Simulation summary

- alpha-germanium, substitutional Ga dopant next to a substitutional P dopant, defect charge 0, lattice constants taken from experiment: r2SCAN meta-GGA Bader charge of Ge (mean over 3 atoms 3.0 Å from the defect's centre) 0.16 e, Bader charge of Ge (mean over 3 atoms 3.1 Å from the defect's centre) -0.09 e, Bader charge of Ge (mean over 5 atoms 4.1 Å from the defect's centre) 0.00 e, Bader charge of Ge (mean over 2 atoms 4.2 Å from the defect's centre) 0.00 e, Bader charge of Ge (mean over 3 atoms 5.0 Å from the defect's centre) 0.00 e